rhombohedral RbH3Cl4 (R-3c) by r²SCAN shifted to the HSE06 gap -> direct absorption edge (α = 1 μm⁻¹) 7.10 eV, theoretical blueshift of the absorption onset from the bandgap 0.09 eV, direct absorption edge (α = 10 μm⁻¹) 7.73 eV, α at 589 nm (direct transitions only) 0.00 per μm, photovoltaic efficiency limit of a 0.5 μm film from direct optical transitions 0.0 %
orthorhombic ZrPb3F10 (Cmcm) by r²SCAN shifted to the HSE06 gap+SOC -> direct absorption edge (α = 1 μm⁻¹) 5.83 eV, theoretical blueshift of the absorption onset from the bandgap 0.09 eV, direct absorption edge (α = 10 μm⁻¹) 6.00 eV, α at 589 nm (direct transitions only) 0.00 per μm, photovoltaic efficiency limit of a 0.5 μm film from direct optical transitions 0.0 %
orthorhombic PbAlO4B (Pnma) by r²SCAN shifted to the HSE06 gap -> direct absorption edge (α = 1 μm⁻¹) 4.72 eV, theoretical blueshift of the absorption onset from the bandgap 0.68 eV, direct absorption edge (α = 10 μm⁻¹) 4.77 eV, α at 589 nm (direct transitions only) 0.00 per μm, photovoltaic efficiency limit of a 0.5 μm film from direct optical transitions 0.0 %
layered perovskite In2La2BaO7 by r²SCAN shifted to the HSE06 gap -> direct absorption edge (α = 1 μm⁻¹) 4.61 eV, theoretical blueshift of the absorption onset from the bandgap 0.53 eV, direct absorption edge (α = 10 μm⁻¹) 5.18 eV, α at 589 nm (direct transitions only) 0.00 per μm, photovoltaic efficiency limit of a 0.5 μm film from direct optical transitions 0.0 %
triclinic C8H6EuNO8 (P-1) by r²SCAN+rVV10 shifted to the HSE06 gap -> direct absorption edge (α = 1 μm⁻¹) 2.82 eV, theoretical blueshift of the absorption onset from the bandgap 0.01 eV, direct absorption edge (α = 10 μm⁻¹) 3.00 eV, α at 589 nm (direct transitions only) 0.00 per μm, photovoltaic efficiency limit of a 0.5 μm film from direct optical transitions 6.7 %
rhombohedral Ti2Zr3Pb5O15 (R3m) by r²SCAN shifted to the HSE06 gap -> direct absorption edge (α = 1 μm⁻¹) 3.91 eV, theoretical blueshift of the absorption onset from the bandgap 0.02 eV, direct absorption edge (α = 10 μm⁻¹) 4.42 eV, α at 589 nm (direct transitions only) 0.00 per μm, photovoltaic efficiency limit of a 0.5 μm film from direct optical transitions 0.1 %
monoclinic TlKF2 (P21/m) by r²SCAN shifted to the HSE06 gap -> direct absorption edge (α = 1 μm⁻¹) 4.17 eV, theoretical blueshift of the absorption onset from the bandgap 0.17 eV, direct absorption edge (α = 10 μm⁻¹) 4.53 eV, α at 589 nm (direct transitions only) 0.00 per μm, photovoltaic efficiency limit of a 0.5 μm film from direct optical transitions 0.0 %
beta-Ca2SiO4 by r²SCAN shifted to the HSE06 gap -> direct absorption edge (α = 1 μm⁻¹) 7.35 eV, theoretical blueshift of the absorption onset from the bandgap 0.70 eV, direct absorption edge (α = 10 μm⁻¹) 7.69 eV, α at 589 nm (direct transitions only) 0.00 per μm, photovoltaic efficiency limit of a 0.5 μm film from direct optical transitions 0.0 %
La2Pd2O5 (P42/m) by r²SCAN shifted to the HSE06 gap -> direct absorption edge (α = 1 μm⁻¹) 3.17 eV, theoretical blueshift of the absorption onset from the bandgap 0.30 eV, direct absorption edge (α = 10 μm⁻¹) 3.38 eV, α at 589 nm (direct transitions only) 0.00 per μm, photovoltaic efficiency limit of a 0.5 μm film from direct optical transitions 3.2 %
orthorhombic GaKF4 (Pnma) by r²SCAN shifted to the HSE06 gap -> direct absorption edge (α = 1 μm⁻¹) 8.34 eV, theoretical blueshift of the absorption onset from the bandgap 0.33 eV, direct absorption edge (α = 10 μm⁻¹) 8.95 eV, α at 589 nm (direct transitions only) 0.00 per μm, photovoltaic efficiency limit of a 0.5 μm film from direct optical transitions 0.0 %
monoclinic HgPb2O2BrCl (Cm) by r²SCAN shifted to the HSE06 gap -> direct absorption edge (α = 1 μm⁻¹) 3.58 eV, theoretical blueshift of the absorption onset from the bandgap 0.33 eV, direct absorption edge (α = 10 μm⁻¹) 4.05 eV, α at 589 nm (direct transitions only) 0.00 per μm, photovoltaic efficiency limit of a 0.5 μm film from direct optical transitions 0.9 %
monoclinic CmI2Cl (C2/m) by r²SCAN+rVV10 shifted to the HSE06 gap -> direct absorption edge (α = 1 μm⁻¹) 4.19 eV, theoretical blueshift of the absorption onset from the bandgap 0.33 eV, direct absorption edge (α = 10 μm⁻¹) 4.43 eV, α at 589 nm (direct transitions only) 0.00 per μm, photovoltaic efficiency limit of a 0.5 μm film from direct optical transitions 0.0 %
Rb2K2V2O7 (C2/m) by r²SCAN shifted to the HSE06 gap -> direct absorption edge (α = 1 μm⁻¹) 5.10 eV, theoretical blueshift of the absorption onset from the bandgap 0.03 eV, direct absorption edge (α = 10 μm⁻¹) 5.29 eV, α at 589 nm (direct transitions only) 0.00 per μm, photovoltaic efficiency limit of a 0.5 μm film from direct optical transitions 0.0 %
tetragonal MnKCs2F6 (I4/mmm) by r²SCAN+U shifted to the HSE06 gap -> direct absorption edge (α = 1 μm⁻¹) 5.97 eV, theoretical blueshift of the absorption onset from the bandgap 2.39 eV, direct absorption edge (α = 10 μm⁻¹) 6.96 eV, α at 589 nm (direct transitions only) 0.00 per μm, photovoltaic efficiency limit of a 0.5 μm film from direct optical transitions 0.3 %
orthorhombic FeEu3O6 (Cmc21) by r²SCAN+U shifted to the HSE06 gap -> direct absorption edge (α = 1 μm⁻¹) 3.32 eV, theoretical blueshift of the absorption onset from the bandgap 0.13 eV, direct absorption edge (α = 10 μm⁻¹) 3.39 eV, α at 589 nm (direct transitions only) 0.00 per μm, photovoltaic efficiency limit of a 0.5 μm film from direct optical transitions 2.1 %
tetragonal InKCl2F2 (P4/mmm) by r²SCAN shifted to the HSE06 gap -> direct absorption edge (α = 1 μm⁻¹) 5.37 eV, theoretical blueshift of the absorption onset from the bandgap 0.60 eV, direct absorption edge (α = 10 μm⁻¹) 6.03 eV, α at 589 nm (direct transitions only) 0.00 per μm, photovoltaic efficiency limit of a 0.5 μm film from direct optical transitions 0.0 %
triclinic C10H24Ga2I6P2 (P-1) by r²SCAN+rVV10 shifted to the HSE06 gap -> direct absorption edge (α = 1 μm⁻¹) 4.34 eV, theoretical blueshift of the absorption onset from the bandgap 0.07 eV, direct absorption edge (α = 10 μm⁻¹) 4.45 eV, α at 589 nm (direct transitions only) 0.00 per μm, photovoltaic efficiency limit of a 0.5 μm film from direct optical transitions 0.0 %
monoclinic Rb6HBr3Cl2 (C2/m) by r²SCAN+rVV10 shifted to the HSE06 gap -> direct absorption edge (α = 1 μm⁻¹) 4.76 eV, theoretical blueshift of the absorption onset from the bandgap 0.16 eV, direct absorption edge (α = 10 μm⁻¹) 5.09 eV, α at 589 nm (direct transitions only) 0.00 per μm, photovoltaic efficiency limit of a 0.5 μm film from direct optical transitions 0.0 %
Ba3Ir2H12 (P-3m1) by r²SCAN shifted to the HSE06 gap+SOC -> direct absorption edge (α = 1 μm⁻¹) 4.26 eV, theoretical blueshift of the absorption onset from the bandgap 0.18 eV, direct absorption edge (α = 10 μm⁻¹) 4.92 eV, α at 589 nm (direct transitions only) 0.00 per μm, photovoltaic efficiency limit of a 0.5 μm film from direct optical transitions 0.0 %
orthorhombic C7H6BNO2 (Fdd2) by r²SCAN+rVV10 shifted to the HSE06 gap -> direct absorption edge (α = 1 μm⁻¹) 4.52 eV, theoretical blueshift of the absorption onset from the bandgap 0.02 eV, direct absorption edge (α = 10 μm⁻¹) 4.52 eV, α at 589 nm (direct transitions only) 0.00 per μm, photovoltaic efficiency limit of a 0.5 μm film from direct optical transitions 0.0 %
monoclinic KLaC2O6 (C2/c) by r²SCAN shifted to the HSE06 gap -> direct absorption edge (α = 1 μm⁻¹) 6.48 eV, theoretical blueshift of the absorption onset from the bandgap 0.27 eV, direct absorption edge (α = 10 μm⁻¹) 6.80 eV, α at 589 nm (direct transitions only) 0.00 per μm, photovoltaic efficiency limit of a 0.5 μm film from direct optical transitions 0.0 %
trigonal CeKRbCl6 (P-31c) by r²SCAN+rVV10 shifted to the HSE06 gap -> direct absorption edge (α = 1 μm⁻¹) 3.42 eV, theoretical blueshift of the absorption onset from the bandgap 0.16 eV, direct absorption edge (α = 10 μm⁻¹) 3.47 eV, α at 589 nm (direct transitions only) 0.00 per μm, photovoltaic efficiency limit of a 0.5 μm film from direct optical transitions 1.6 %
rhombohedral PbTl6Br8 (R-3) by r²SCAN shifted to the HSE06 gap+SOC -> direct absorption edge (α = 1 μm⁻¹) 3.15 eV, theoretical blueshift of the absorption onset from the bandgap 0.01 eV, direct absorption edge (α = 10 μm⁻¹) 3.25 eV, α at 589 nm (direct transitions only) 0.00 per μm, photovoltaic efficiency limit of a 0.5 μm film from direct optical transitions 3.1 %
tetragonal Ho4Si2O7S3 (I41/amd) by r²SCAN shifted to the HSE06 gap (remark: 4f levels left out) -> direct absorption edge (α = 1 μm⁻¹) 3.97 eV, theoretical blueshift of the absorption onset from the bandgap 0.35 eV, direct absorption edge (α = 10 μm⁻¹) 4.47 eV, α at 589 nm (direct transitions only) 0.00 per μm, photovoltaic efficiency limit of a 0.5 μm film from direct optical transitions 0.1 %
monoclinic VAs2O7 (P21) by r²SCAN+U shifted to the HSE06 gap -> direct absorption edge (α = 1 μm⁻¹) 3.14 eV, theoretical blueshift of the absorption onset from the bandgap 0.05 eV, direct absorption edge (α = 10 μm⁻¹) 4.58 eV, α at 589 nm (direct transitions only) 0.00 per μm, photovoltaic efficiency limit of a 0.5 μm film from direct optical transitions 1.9 %
LaAgF4 (P4/mmm) by r²SCAN shifted to the HSE06 gap -> direct absorption edge (α = 1 μm⁻¹) 6.23 eV, theoretical blueshift of the absorption onset from the bandgap 1.40 eV, direct absorption edge (α = 10 μm⁻¹) 7.19 eV, α at 589 nm (direct transitions only) 0.00 per μm, photovoltaic efficiency limit of a 0.5 μm film from direct optical transitions 0.0 %
triclinic C12H23Al2NO (P-1) by r²SCAN+rVV10 shifted to the HSE06 gap -> direct absorption edge (α = 1 μm⁻¹) 5.05 eV, theoretical blueshift of the absorption onset from the bandgap 0.01 eV, direct absorption edge (α = 10 μm⁻¹) 5.09 eV, α at 589 nm (direct transitions only) 0.00 per μm, photovoltaic efficiency limit of a 0.5 μm film from direct optical transitions 0.0 %
rhombohedral CaNaBr3 (R-3) by r²SCAN+rVV10 shifted to the HSE06 gap -> direct absorption edge (α = 1 μm⁻¹) 5.93 eV, theoretical blueshift of the absorption onset from the bandgap 0.07 eV, direct absorption edge (α = 10 μm⁻¹) 6.43 eV, α at 589 nm (direct transitions only) 0.00 per μm, photovoltaic efficiency limit of a 0.5 μm film from direct optical transitions 0.0 %
orthorhombic Cd3BO7P (Pna21) by r²SCAN shifted to the HSE06 gap -> direct absorption edge (α = 1 μm⁻¹) 4.91 eV, theoretical blueshift of the absorption onset from the bandgap 1.00 eV, direct absorption edge (α = 10 μm⁻¹) 5.99 eV, α at 589 nm (direct transitions only) 0.00 per μm, photovoltaic efficiency limit of a 0.5 μm film from direct optical transitions 0.0 %
rhombohedral FeLi3NaH6 (R-3m) by r²SCAN shifted to the HSE06 gap -> direct absorption edge (α = 1 μm⁻¹) 4.06 eV, theoretical blueshift of the absorption onset from the bandgap 0.37 eV, direct absorption edge (α = 10 μm⁻¹) 5.19 eV, α at 589 nm (direct transitions only) 0.00 per μm, photovoltaic efficiency limit of a 0.5 μm film from direct optical transitions 0.0 %
monoclinic Na2Ru(NO)(NO2)4(OH)·2H2O (C2/m) by r²SCAN shifted to the HSE06 gap -> direct absorption edge (α = 1 μm⁻¹) 3.70 eV, theoretical blueshift of the absorption onset from the bandgap 0.17 eV, direct absorption edge (α = 10 μm⁻¹) 4.28 eV, α at 589 nm (direct transitions only) 0.00 per μm, photovoltaic efficiency limit of a 0.5 μm film from direct optical transitions 0.5 %
triclinic C12H12N4O2S (P-1) by r²SCAN+rVV10 shifted to the HSE06 gap -> direct absorption edge (α = 1 μm⁻¹) 3.00 eV, theoretical blueshift of the absorption onset from the bandgap 0.03 eV, direct absorption edge (α = 10 μm⁻¹) 3.13 eV, α at 589 nm (direct transitions only) 0.00 per μm, photovoltaic efficiency limit of a 0.5 μm film from direct optical transitions 4.5 %